Calculated properties

formula	case	functional	remark	result
a single Hf adatom at a close-packed step of Cu(100)	-	r2SCAN+rVV10	the adatom is metastable, as it's lower once it enters or rearranges the surface	ΔE(terrace → step foot) -0.905 eV
amorphous InGaZnO4 with 6.9 OH per nm²	reaction O-H* + Zr(NEtMe)4 → O-Zr(NEtMe)3* + HNEtMe (first ligand exchange), 1.16 nm² cell	HSE06-D3(BJ)//r2SCAN+rVV10	r2SCAN+rVV10 missed its lab check on barriers; no saddle was found; one patch of a glass that a learned potential made; the barrier from the intact adsorbed state is unknown; the path is probably at a poor site	overall energy barrier including desorption (largest rise from any state to a subsequent one) 0.10 eV
SiH<sub>3</sub>N(CH<sub>3</sub>)<sub>2</sub>* → N(CH<sub>3</sub>)<sub>2</sub>* + SiH<sub>3</sub>* on I-precovered, Si-terminated TaSi<sub>2</sub>(10-12) (6.5 I/nm²)	periodic surface cell of 1.53 square nanometres	harmonic transition-state theory on RPBE//rev-vdW-DF2	the surface itself rearranges; the layer rearranges into a higher form than its reference, and a lower one may exist; the search may have missed a lower arrangement of the layer; may be too fast, as any rise to the separated fragments isn't counted	log10(reaction probability per collision from the gas) at 300 °C, site blocking by the layer ignored -45.7
rearranged surface-fluorinated wz-ZnO(10-10) slab bearing F, with a further 2 F substituted for each of 4.5 O atoms per nm²	in-plane supercell area: 1.34 nm2	HSE06//r2SCAN+rVV10	a rebuilt layer, which a real surface needn't reach	change in the vacuum level from the unmodified surface, with potentials aligned deep in the slab -0.10 eV
antipolar orthorhombic Pbca Hf<sub>0.5</sub>Zr<sub>0.5</sub>O<sub>2</sub> with cation fractions of 6.25% barium and 12.5% niobium	stress-free, Hf<sub>13</sub>Zr<sub>13</sub>Nb<sub>4</sub>Ba<sub>2</sub>O<sub>64</sub> SQS supercell, one configuration	HSE06 on r2SCAN+rVV10 geometries	not checked against measurements	computed band gap (counting any defect levels) 3.86 eV
Ir(111) surface with a quarter monolayer of fcc-hollow O ((2×2) ordered) after taking up 15.7 F per nm²	removal of one surface atom as IrF4(g), in-plane supercell area: 1.02 nm2	r2SCAN+rVV10	not checked against measurements; a rebuilt layer, which a real surface needn't reach; an upper bound	ΔE<sub>rem</sub> (minimum over sites found, any ligands supplied by the surface) 3.48 eV
the reaction Ru(chd)* → Ru(cyclo[CH2CHCHCHCHCH])* + H* on Al/Ru-terminated RuAl(110)	chd: 1,3-cyclohexadiene	harmonic transition-state theory on rev-vdW-DF2	this method missed its lab check on barriers; an adsorbate's ring lies on the surface, and has nearly left its metal; the barrier may be too low, as DFT didn't follow the whole path	log₁₀(k_−1/s⁻¹), reverse step, per site with θ = 1 for each reacting adsorbate, T = 300 °C 4.7
hydroxylated rutile SnO2(110), with 4.7 terminal OH and 4.7 bridging OH per nm²	ordered monolayer of the aminosilane C8H21NSi (O-H* + R-SiMe2(NMe2) → O-SiMe2R* + HNMe2, R = butyl)	BEEF-vdW on rev-vdW-DF2 geometries	not checked against measurements; sensitive to the slab's thickness; a small difference, which magnifies errors	incremental reaction energy per added molecule (2.33 → 3.11 nm⁻², negative if exothermic) 1.4 eV
unsupported 6-cation-layer (111) slab cleaved from ferroelectric o-Hf<sub>0.5</sub>Zr<sub>0.5</sub>O<sub>2</sub> (Pca21)	polar axis c, Hf and Zr in alternate planes, with 1 × (OH⁻ added on the positive face and H⁺ added on the negative face), doped with 2 Gd for Hf and 1 O vacancy per 45 Å² cell, dopants in the outermost cation layer at the polarization's positive face	r2SCAN on r2SCAN+rVV10 geometries	not checked against measurements; includes a lasting rearrangement of the host	energy to dissolve cubic bixbyite Gd<sub>2</sub>O<sub>3</sub> in the host and precipitate monoclinic HfO<sub>2</sub> -0.918 eV per Gd
interstitial hydrogen in amorphous indium silicon oxide (In:Si = 5:1)	sample-averaged value	HSE06 (relaxed in HSE06) + transition-state theory with r2SCAN prefactors	a learned potential made the glass; the activation energy is too high, to judge by measurements on In-Ga-Zn oxides	log10 diffusion coefficient (cm²/s) of the defect with charge +1 at T = 100 °C -19.3; log10 diffusion coefficient (cm²/s) of the defect with charge +1 at T = 200 °C -15.5; log10 diffusion coefficient (cm²/s) of the defect with charge +1 at T = 300 °C -13.0; log10 diffusion coefficient (cm²/s) of the defect with charge +1 at T = 400 °C -11.3
decomposition of surface-bound BHCl<sub>2</sub> to surface-bound BHCl and chlorine adatom on Rh(100)	-	RPBE//rev-vdW-DF2	further bonds break past the saddle	barrier height from the adsorbed reactant to the transition state 0.00 eV; transition-state energy referenced to the vapor-phase reactant -0.92 eV
bare (010) β-Ga<sub>2</sub>O<sub>3</sub>	F atom (bonded to Mo; F-Mo 1.81 Å; one of 2 alike) of intact adsorbed MoF6, at a coverage of 0.73/nm²	r2SCAN ΔSCF on r2SCAN+rVV10 geometries	its lab check passed, but had no case like this; the surface is metastable, as it has a lower form; partly dissociated, with a bond stretched by over 18%; at best metastable, as a reacted form is lower; a bond of the surface opens; less sure, as electrons probably drifted into a level that the hole pulls down	binding energy E<sub>b</sub> of the fluorine 1s level with respect to the vacuum level of the surface without adsorbates (calibrated to one measured line) 690.94 eV